Simulation summary

- tin-doped monoclinic ZrO2, S.G. P21/c, 3.12% cation-site doping, 3.12% of O sites vacant and uncompensated, fully relaxed, single Zr31SnO62 SQS: r2SCAN+rVV10 monoclinic angle 99.2 degrees, volume per cation site 35.11 Å³
- aqueous [Mn(C6H4O2)(H2O)4], octahedral, sextet, ligand bound by 2 phenolic O; ligand, in any protonation state: catecholate: ωB97M-V/SMD//B3LYP-D4 with no outer waters intrinsic atomic orbital charge on Mn 1.42 e, intrinsic atomic orbital charge on the catecholate ligand -1.70 e, mean intrinsic atomic orbital charge per water ligand 0.07 e, intrinsic atomic orbital charge on the most positive H 0.429 e, spin population on Mn 4.78